Calculated properties

clean Mo(110) surface, surface Mo atom (bonded to H and 10 Mo; level with the adsorbate-free surface's top heavy atom) beside intact adsorbed Hf(OtBu)4, adsorption density 0.65 nm⁻²
functional: RPBE ΔSCF on r2SCAN+rVV10 geometries
remark: its lab check passed, but had no case like this
core-level Mo 3d5/2 binding energy (from the Fermi level, calibrated to one measured line): 227.65 eV
core-level Mo 3d5/2 binding-energy shift (relative to the substrate's own line): -0.24 eV